Simulation summary

Within DFT-r2SCAN, the (112) surface plane of CrFe2Rh (I4/mmm) (outermost layer CrFe2Rh, subsurface CrFe2Rh) is found to have a surface energy of 2.07 J/m2.